DFT results

compound  space group  method  bulk modulus [GPa]  measured
Ni5Pt4  I4/mmm  PET-OMat-S (machine-learned potential)  213  -
RhPdBi4  P4/mmm  GGA-PBEsol  93  -
monoclinic ZnAlSbTe  #8  GGA-PBEsol  51  -
C  Fd-3m  DFT-LDA  466  bulk modulus 442 GPa (cubic, 298 K)
IrRhAl4  C2/m  GGA-PBEsol  181  -
rhombohedral Zr3NO  #148  GGA-PBEsol  200  -
Co2Pt3  Fmmm  r²SCAN  236  -
CsKNa2Te2  P-3m1  GGA-PBEsol  16  -